Computed values

Calculations on an unsupported (112) nanosheet comprising 8 cationic layers of t-Hf₀.₅Zr₀.₅O₂ (P42/nmc) (indexed on a 3.6 × 3.6 × 5.2 Å cell, Hf and Zr in alternate planes, with 3 HF taken up on each face per 37 Å² cell) with r2SCAN+rVV10 (remark: not checked against measurements; it may have no barrier to the lower form; only metastable) yield an interlayer relaxation between cation layers 1 and 2 relative to the bulk (numbered from the surface, averaged over both faces) of -9.4 %, an interlayer relaxation between cation layers 2 and 3 relative to the bulk (numbered from the surface, averaged over both faces) of 3.6 %, an interlayer relaxation between cation layers 3 and 4 relative to the bulk (numbered from the surface, averaged over both faces) of 4.5 % and an interlayer relaxation between cation layers 4 and 5 relative to the bulk (numbered from the surface, averaged over both faces) of -4.6 %.